DFT results

Compound; Space group; Theory; Formation energy [eV/atom]; experimental value
Ga₃AlP₄; #215; HSE; -0.6; -
Mg₆Pd₃Sn; #164; r²SCAN; -0.5; -
Zn₂MnS₃; #44; r²SCAN; -1.0; -
Ta₄WRu; #65; r²SCAN; -0.3; -
LiAlW₂N₄; #58; r²SCAN; -1.0; -
Be₂SiC₂; #137; r²SCAN; -0.1; -
NaCu5S3; P6322; r2SCAN+rVV10; -0.4; -
CsLaZnTe3; Cmcm; r²SCAN; -1.4; -
ScZrSbTe; Pmma; r2SCAN+rVV10; -1.1; -
LiPd₃H₄; #55; r²SCAN; -0.2; -
SbNOF₆; #1; r2SCAN+rVV10; -1.9; -
Sn(OH)I; #11; rev-vdW-DF2; -0.9; -
CaGe₃Se₄; #1; B3LYP; -0.7; -
Hg₂Ta₃Se₆; #160; r2SCAN+rVV10; -0.8; -
LiLuIr₂Sn₂; #194; GGA-PBEsol; -0.6; -
AlTaO₄; #88; r²SCAN; -3.2; -
SrZrSb; #129; r²SCAN; -0.9; -
orthorhombic CaTiO₃; -; r2SCANh; -3.5; formation enthalpy = -1660.6 kJ/mol (298 K)
La₂FeMoO₆; #14; r2SCAN+U; -2.9; -
BNH; #12; r2SCAN+rVV10; -0.8; -
Zr₃Zn₂AlN; #227; r²SCAN; -0.9; -
MnCu3; P4/mmm; r²SCAN; 0.0; -
CoNi; #166; r²SCAN; 0.0; -
PdAl₂Te₄; #87; HSE06+D3; -0.5; -
Zr4NbN7; C2/m; HSE; -1.5; -
NaLiAlBTe₄; #82; B3LYP; -0.6; -
LiMgGa; #129; r²SCAN; -0.2; -
CaPr₂Y₂Zn₃; #123; r²SCAN; -0.3; -
KNaZn₂As₂; #164; r2SCAN+rVV10; -0.6; -
ZnBe₃Se₄; #215; r²SCAN; -0.9; -
Ti2CoRu2IrAl2; R3m; GGA-PBEsol; -0.8; -
Y2GaAl5; P4/mmm; GGA-PBEsol; -0.5; -